monoclinic iron telluride (P2/c) by r2SCAN meta-GGA => calculated band gap 0.00 eV
tetragonal Cs$_{2}$Au$_{2}$Sn (P4$_{2}$/mmc) by HSE06 hybrid DFT => calculated band gap 0.00 eV
CsCuFe2Se4 (Pma2) by HSE06 hybrid DFT => calculated band gap 1.51 eV
Si2B11P (Cm) by HSE06 hybrid DFT => calculated band gap 2.42 eV
orthorhombic CuNiGeO$_{4}$ (Imma) by r2SCAN+U => calculated band gap 0.96 eV
MgIr2Si4O12 (P-1) by HSE06 hybrid DFT => calculated band gap 3.71 eV
triclinic CaPbSb$_{2}$O$_{8}$ (P$\bar{1}$) by r2SCAN meta-GGA => calculated band gap 1.08 eV
Sc4ZrO2N4 (C2/m) by HSE06 hybrid DFT => calculated band gap 1.94 eV
RbFe(CO3)2 (R-3) by r2SCAN+U => calculated band gap 2.41 eV
tetragonal Ga$_{2}$TeSe$_{2}$ (I4$_{1}$md) by DD-RSH-CAM with spin-orbit coupling => calculated band gap 2.77 eV
BeB2O4 (I4cm) by HSE06 hybrid DFT => calculated band gap 7.18 eV
orthorhombic MgVSe$_{2}$ (Pmma) by HSE06 hybrid DFT => calculated band gap 2.93 eV
orthorhombic ScTi$_{2}$Mn (Pmmn) by r2SCAN meta-GGA => calculated band gap 0.00 eV
Na2Mg(CO3)2 (R-3) by HSE06 hybrid DFT => calculated band gap 6.61 eV
monoclinic AuAl (P2$_{1}$/m) by DFT (PBEsol) => calculated band gap 0.00 eV [experiment: band gap = 0 eV (monoclinic B31, metallic, no gap)]
cubic Sr$_{8}$ScAl$_{3}$Ru$_{4}$O$_{24}$ (Pm$\bar{3}$m) by HSE06 hybrid DFT => calculated band gap 1.76 eV
hexagonal Nd$_{3}$Co$_{11}$B$_{4}$ (P6/mmm) by r2SCAN meta-GGA (remark: 4f levels left out) => calculated band gap 0.00 eV
Hf2N2Te (Cmc21) by evGW0 => calculated band gap 2.64 eV
triclinic ZnTiSb$_{2}$O$_{6}$ (P1) by r2SCAN+rVV10 => calculated band gap 2.81 eV
tetragonal ordered HgGe$_{0.5}$Si$_{0.5}$As$_{2}$ (I$\bar{4}$) by HSE06 with spin-orbit coupling => calculated band gap 0.00 eV
trigonal ordered Ge$_{0.25}$Si$_{0.75}$O$_{2}$ (P3$_{2}$21) by HSE06 hybrid DFT => calculated band gap 6.97 eV
triclinic Sr$_{2}$MoOS$_{3}$ (P1) by r2SCAN meta-GGA => calculated band gap 0.00 eV
monoclinic ScNb$_{2}$N$_{3}$ (C2/m), NM calculation by r2SCAN meta-GGA => calculated band gap 0.00 eV
hexagonal CsLiMgCl$_{4}$ (P6$_{3}$) by HSE06 hybrid DFT => calculated band gap 6.57 eV
rhombohedral rubidium metaphosphate (R3m) by an optimally tuned hybrid with spin-orbit coupling => calculated band gap 7.98 eV
thallium iron telluride (TlFeTe2) (I-4m2, No. 119) by HSE06 hybrid DFT => calculated band gap 0.64 eV [experiment: TlFeTe2 (phase not stated): band gap = 0.42 eV (electrical conductivity vs temperature)]
B3 aluminum antimonide by HSE06 hybrid DFT => calculated band gap 1.77 eV [experiment: band gap = 1.6 eV (300 K)]
Mg5Fe2O8 (P-3m1) by HSE06 hybrid DFT => calculated band gap 3.03 eV
monoclinic ordered Cs$_{0.5}$Rb$_{0.5}$Sc$_{3}$In$_{3}$NO$_{2}$F$_{20}$ (Pm) by HSE06 hybrid DFT => calculated band gap 4.99 eV
monoclinic Cu$_{2}$HgSn$_{2}$O$_{4}$ (P2/m) by r2SCAN+rVV10 => calculated band gap 0.00 eV
orthorhombic MnGaAlTe$_{3}$Se (Pmn2$_{1}$) by HSE06 hybrid DFT => calculated band gap 1.08 eV
TaMn2C2 (R-3m) by DFT (PBEsol) => calculated band gap 0.00 eV